First-principles data

We ran r2SCAN on monoclinic Ca11Mn2N10 (#8) and found that its calculated least direct gap is 0.40 eV. When C14H26CdN2O12 (P-1) is calculated with HSE06, the calculated least direct gap is 4.18 eV and the calculated band gap with spin-orbit coupling is 4.18 eV. We ran r2SCAN+rVV10 on orthorhombic ordered Mg0.5Hg0.5Se (#31) and found that its bulk modulus is 51 GPa. When monoclinic CoNi2RhIr (#11) is calculated with r2SCAN, the plasma frequency is 3.79 eV, the rms Fermi velocity is 2.51 ×10⁵ m/s, the resistivity times mean free path is 10.2 ×10⁻¹⁶ Ω m², the lowest plasma frequency is 3.50 eV, the highest plasma frequency is 3.93 eV and the resistivity times mean free path along best axis is 9.34 ×10⁻¹⁶ Ω m². We ran r2SCAN on orthorhombic Mg3In3Sn2 (#47) and found that its shear modulus is 5.4 GPa, its Young's modulus is 15.6 GPa, its Poisson ratio is 0.44, its density is 5.67 g/cm³, its hydrostatic bulk modulus is 46.9 GPa and its universal anisotropy index is 15. We ran r2SCAN on orthorhombic Y3Ni4Sn4 (#71) and found that its volume is 20.6 Å³/atom. When ZnRh2Te4 (Fd-3m) is calculated with r2SCAN+rVV10, the elastic constant (C11) is 117 GPa, the elastic constant (C12) is 60.4 GPa and the elastic constant (C44) is 38.3 GPa. We ran r2SCAN on Rh6Ga5Sn (Cmmm) and found that its volume is 14.1 Å³/atom.